DFT results

Calculations on an O atom (neighbours Zn at 1.90 Å (which has 4 O), In at 2.08 Å (5 O), In at 2.15 Å (6 O), In at 2.28 Å (6 O)) in amorphous multicomponent oxide with In, Ga and Zn cations in a mole ratio of 2:1:3 (no defects, quench #3) with r²SCAN (remark: not checked against measurements; a learned potential made the glass) yield an initial-state contribution to the O 1s binding energy shift from the average over O atoms in the defect-free film of 0.08 eV.
With r2SCAN+rVV10, we obtain for the Ru/o-Hf<sub>0.5</sub>Zr<sub>0.5</sub>O<sub>2</sub>/Ru stack in short circuit ((111)-oriented Pca2_1 film, (0001)-oriented metal) (6 cation planes thick, ordered alloy, hcp Ru strained to fit the film, abrupt single-domain model, polarization counted from cubic fluorite, with In in place of all the outermost cations and 1/2 O removed for each outermost cation at its top interface, at the bottom electrode) (remark: this method missed its lab check; includes any change in the interface's bonding) a switching-induced shift of the electron injection barrier (P away from minus toward the electrode) of -0.13 eV and an effective screening length λ of -0.016 angstrom.
Calculations on the band of the Si-O stretch of OH bonded to Si (mixed with the motion of the slab's own bonds; one mode per cell) at the reacting site before the step O-HfCl3* + H → O-HfCl2* + HCl (earlier: HfCl4 binds at O-H and loses Cl as HCl) on hydroxylated (101) face of α-cristobalite SiO<sub>2</sub> with 4.9 OH nm⁻² present as single silanols (1.6 nm² supercell) with r2SCAN+rVV10 yield a bond length averaged over the stretching bonds of 1.634 angstrom, a bond-projected interatomic force constant in Cartesian coordinates of 25.3 eV/Å² and a portion of the band attributable to the stated motion of 73 %.
Calculations on the gas-phase oxidative addition Mo(CH2CHCHCH2)2 + SiH4 → MoH(CH2CHCHCH2)2(SiH3) with ωB97X-D3(BJ) (remark: the bond is only partly broken in the product) yield an internuclear distance R(Si-H) of the ruptured bond in the reaction product of 1.88 angstrom, a Mayer bond order of the broken Si-H bond in the product of 0.24, a Mo-Si distance in the product (new bond) of 2.48 angstrom, a Mayer's bond order for the new molybdenum-silicon bond in the reaction product of 0.84, a Mo-H distance in the product (new bond) of 1.70 angstrom and a Mayer's bond order for the new molybdenum-hydrogen bond in the reaction product of 0.66.